SnPb3O (Pm-3m) by LDA -> formation energy from the elements -0.39 eV per atom
TiSe2Br2 (C2/m) by LDA (remark: doubtful: it includes the strain energy of another functional's geometry) -> formation energy from the elements -1.09 eV per atom